| crystal | system | theory | remark | quadrupole coupling C_Q of ¹⁷O [MHz] | field-gradient asymmetry η |
|---|---|---|---|---|---|
| amorphous InGaZnO4 | O atom (neighbours Ga at 1.92 Å (which has 4 O), Zn at 1.98 Å (5 O), In at 2.23 Å (5 O), In at 2.35 Å (5 O); 2.49 Å from the defect) at interstitial H (charge -1; as H on metal; nearest metals In at 1.9 Å, Ga at 2.0 Å, Zn at 2.6 Å, Ga at 3.1 Å and Zn at 3.4 Å) | HSE06 on r2SCAN geometries | such values missed their lab check; a learned potential made the glass; usually not the lowest form at this charge | 3.73 | 0.81 |